* TiSi [Cmmm], Hf substituting for Ti, 12.5% Hf: r2SCAN density of states within about 0.4 eV of the Fermi level 0.541 states/eV per atom
* ordered NbSe1.5S0.5, isolated sheet: PBEsol (remark: doubtful) density of states within about 0.4 eV of the Fermi level 0.671 states/eV per atom
* Y3InP2N2 [P4/mmm]: LDA density of states within about 0.4 eV of the Fermi level 0.194 states/eV per atom
* TiMoS4 [P-6m2], point defect P_S (next to 3 Mo), substituted fraction x = 1/16: r2SCAN+D3(BJ) density of states within about 0.4 eV of the Fermi level 0.323 states/eV per atom
* TiTaAl4 [Imma], point defect Va_Ti^{0}, supercell of 24 atoms: PBEsol density of states within about 0.4 eV of the Fermi level 0.427 states/eV per atom
* HfTaC2 [R-3m], point defect Zr_Hf, substituted fraction x = 1/7: PBE density of states within about 0.4 eV of the Fermi level 0.264 states/eV per atom
* FePdSi4 [R-3m], Ag substituting for Pd, 1 in 4: r2SCAN density of states within about 0.4 eV of the Fermi level 0.310 states/eV per atom
* orthorhombic PdSe2 [Pbca], neutral Cu interstitial, 24-atom cell: r2SCAN density of states within about 0.4 eV of the Fermi level 0.540 states/eV per atom